Calculated properties

With PBEsol at r2SCAN's lattice, we obtain for Y on La's site next to interstitial H in hexagonal La2O3 (P-3m1) (charge -1, Cs symmetry) a H–O separation averaged over 6 neighbours of the defect's hydrogen atom (70-site supercell, single-k-point sampling) of 2.563 Å.